| formula | symmetry | system | functional | remark | surface energy per unit area [J/m2] | measured |
|---|---|---|---|---|---|---|
| GaAlSb2 | R3m | (11-20) surface, 8.8 Å film | DFT-LDA | doubtful: it includes the strain energy of another functional's geometry | 0.66 | - |
| PtNiAl2 (100) surface | Pmn21, #31 | 8.3 Å film | DFT (PBE) | - | 1.60 | - |
| TaAl (110) surface | P4/mmm, #123 | 9.9 Å film | DFT (PBE) | doubtful: it includes the strain energy of another functional's geometry | 2.03 | - |
| Cu2InAl3 | Fmm2 | (110) surface, 8.6 Å film | DFT (PBEsol) | - | 1.06 | - |
| ferroelectric LiTaO3 | R3c | (11-20) surface, 5.2 Å film | WC | doubtful: it includes the strain energy of another functional's geometry | 1.26 | - |
| TaP2 (100) surface | C2/m, #12 | 11.6 Å film | PET-OMat-S+D3(BJ) (machine-learned potential) | - | 2.74 | - |
| TiSe (10-10) surface | P63/mmc, #194 | 8.7 Å film | DFT (PBEsol) | - | 1.10 | - |
| MnP-type NiSi (001) surface | - | 11.0 Å film | DFT (PBE) | doubtful: it includes the strain energy of another functional's geometry | 1.89 | - |
| tetrataenite (NiFe) | - | (110)-oriented surface, 3.5 Å film | DFT-LDA | - | 3.34 | - |
| Rb2O (11-20) surface | R-3m, #166 | 10.7 Å film | BLYP | doubtful: it includes the strain energy of another functional's geometry | 0.21 | - |
| SrAl2Si2 (10-11) surface | P-3m1, #164 | 9.7 Å film | PW91 | doubtful: it includes the strain energy of another functional's geometry | 0.63 | - |
| Cd2HgSTe2 (010) surface | Imm2, #44 | 8.9 Å film | PBEsol+D3(BJ) | doubtful: it includes the strain energy of another functional's geometry | 0.44 | - |
| HfMoN2 | P-6m2 | (11-20) surface, 5.5 Å film | PET-OMAD-S (machine-learned potential) | - | 1.26 | - |
| AlN (001) surface | Fm-3m, #225 | 4.0 Å film | PBEsol+D3 | doubtful: it includes the strain energy of another functional's geometry | 1.91 | - |
| CrFe4 (100) surface | C2/m, #12 | 11.4 Å film | MEAM (force field) | - | 2.43 | - |
| HgZnS2 (11-20) surface | P3m1, #156 | 3.9 Å film | PET-OMat-S (machine-learned potential) | - | 0.15 | - |
| Ta2NbCN2 (010) surface | Amm2, #38 | 4.6 Å film | r2SCAN meta-GGA | - | 3.46 | - |
| Co3Ni2 (001) surface | C2/m, #12 | 7.7 Å film | MEAM (force field) | - | 2.14 | - |
| cubic SrSi2 (001) surface | - | 9.7 Å film | r2SCAN meta-GGA | - | 0.94 | - |
| FeNiB2 (010) surface | P21/m, #11 | 4.5 Å film | DFT-LDA | doubtful: it includes the strain energy of another functional's geometry | 3.59 | - |
| Na5Cl3Br2 (100) surface | C2/m, #12 | 4.5 Å film | DFT (PBEsol) | - | 0.20 | - |
| KO3Cl phase II | R3m | (11-20) surface, 11.4 Å film | DFT (PBEsol) | - | 0.13 | - |
| Pb3S2Se (10-10) surface | P-3m1, #164 | 14.6 Å film | RPBE | doubtful: it includes the strain energy of another functional's geometry | 0.25 | - |
| wurtzite GaAs (11-20) surface | P63mc, #186 | 12.0 Å film | bond-order (force field) | - | 1.08 | GaAs (F-43m): surface energy 0.76 J/m² ((110) face, fracture surface energy) |
| AuCu3Sn4 (10-10) surface | P-3m1, #164 | 10.8 Å film | MACE-MPA-0 (machine-learned potential) | - | 0.58 | - |
| rutile VO2 | P42/mnm | (100) surface, 6.8 Å film | DFT (PBEsol) | - | 0.78 | - |
| Fe2CoNiB2 | Fmm2 | (110) surface, 7.1 Å film | DFT (PBE) | doubtful: it includes the strain energy of another functional's geometry | 2.53 | - |
| GeSiO4 (010) surface | P21/c, #14 | 8.7 Å film | DFT (PBEsol) | doubtful: it includes the strain energy of another functional's geometry | 1.13 | - |
| Al3PAsSb (010) surface | Cm, #8 | 6.1 Å film | DFT (PBEsol) | - | 0.80 | - |
| ZnGeN2 (11-20) surface | R3m, #160 | 6.4 Å film | DFT-LDA | doubtful: it includes the strain energy of another functional's geometry | 1.53 | - |
| CoAgAl2 (110) surface | P4/mmm, #123 | 6.0 Å film | DFT (PBEsol) | - | 1.67 | - |
| YScInN3 (010) surface | Imm2, #44 | 4.7 Å film | optB88-vdW | doubtful: it includes the strain energy of another functional's geometry | 1.09 | - |